Compound & Symmetry & Case & Functional & Remark & Formation enthalpy [eV] \\
\hline
ScAlN2 & P4mm & neutral antisite aluminum on the scandium sublattice (Al(Sc)) (site 1 of 3), 48-atom cell, chemical potentials of the pure elements & BEEF-vdW & doubtful: it includes the strain energy of another functional's geometry & 0.95 \\